First-principles data

Crystal, Case, Functional, Remark, Peak cross-section of the O K-edge absorption (1st of 3 peaks) [Mb], Peak cross-section of the O K-edge absorption (2nd of 3 peaks) [Mb], Peak cross-section of the O K-edge absorption (3rd of 3 peaks) [Mb]
low-density amorphous InGaZnO₄ (5.24 g/cm³), "O atom (of a hydroxyl; neighbours Zn at 1.97 Å (which has 4 O), Zn at 2.17 Å (4 O), In at 2.20 Å (5 O); H at 0.970 Å; 0.97 Å from the defect) at interstitial H (charge +1; as a hydroxyl; nearest metals Zn at 2.4 Å, In at 2.6 Å, Zn at 2.6 Å, Zn at 2.8 Å and In at 2.9 Å), broadened by 1 eV, energy scale aligned to the experimental peak of ZnO", r2SCAN with half a core hole, not checked against measurements; a learned potential made the glass, 1.65, 0.69, 0.63